First-principles data

When scandium ruthenium platinum silicide (Sc2RuPt3Si4) in No. 115 is calculated with DFT-r2SCAN, the modulus of the ruthenium nuclear quadrupole coupling e²Qq/h is 8.94 MHz and the frequency of the uppermost Ru NQR line is 2.68 MHz. We ran DFT-r2SCAN on Sc4RuIr in P4/mmm and found that its modulus of the iridium nuclear quadrupole coupling e²Qq/h is 100 MHz and its frequency of the uppermost Ir NQR line is 50.0 MHz. When AuLaOSe in No. 67 is calculated with DFT-r2SCAN, the modulus of the gold nuclear quadrupole coupling e²Qq/h is 401 MHz and the frequency of the uppermost Au NQR line is 211 MHz. When the Ca-Au-Zn-Al compound CaAu2ZnAl in No. 119 is calculated with DFT-r2SCAN, the modulus of the gold nuclear quadrupole coupling e²Qq/h is 186 MHz and the frequency of the uppermost Au NQR line is 96.9 MHz. We ran DFT-r2SCAN on Sr2NiAuIn4 in Amm2 and found that its modulus of the gold nuclear quadrupole coupling e²Qq/h is 120 MHz and its frequency of the uppermost Au NQR line is 63.8 MHz. We ran DFT-r2SCAN on the V-Ni-Ir compound VNi6Ir in No. 38 and found that its modulus of the iridium nuclear quadrupole coupling e²Qq/h is 149 MHz and its frequency of the uppermost Ir NQR line is 79.6 MHz. When the Li-Mg-Hg-Tl compound Li4Mg2HgTl in No. 115 is calculated with DFT-r2SCAN, the modulus of the mercury nuclear quadrupole coupling e²Qq/h is 4.79 MHz and the frequency of the uppermost Hg NQR line is 2.39 MHz. When the Ca-Pd-Au compound Ca2PdAu in No. 11 is calculated with DFT-r2SCAN, the modulus of the gold nuclear quadrupole coupling e²Qq/h is 212 MHz and the frequency of the uppermost Au NQR line is 111 MHz. We ran DFT-r2SCAN on the Sr-Ir-Zn compound SrIr2Zn2 in No. 139 and found that its modulus of the iridium nuclear quadrupole coupling e²Qq/h is 204 MHz and its frequency of the uppermost Ir NQR line is 102 MHz. When the Co-Ni-Ir compound CoNi3Ir2 in No. 70 is calculated with DFT-r2SCAN, the modulus of the iridium nuclear quadrupole coupling e²Qq/h is 45.1 MHz and the frequency of the uppermost Ir NQR line is 25.0 MHz. When the Sc-Au-In compound ScAuIn2 in No. 123 is calculated with DFT-r2SCAN, the modulus of the gold nuclear quadrupole coupling e²Qq/h is 77.8 MHz and the frequency of the uppermost Au NQR line is 38.9 MHz. We ran DFT-r2SCAN on HgLi2GeF8 in No. 12 and found that its modulus of the mercury nuclear quadrupole coupling e²Qq/h is 360 MHz and its frequency of the uppermost Hg NQR line is 196 MHz.